First-principles data

* Ge2AsP (space group Amm2), 3/3 SL: DFT-HSE06 (remark: doubtful: it includes the strain energy of another functional's geometry) E_form 0.10 eV atom⁻¹
* Ba2Ag2In (space group Immm): DFT-r2SCAN E_form -0.38 eV atom⁻¹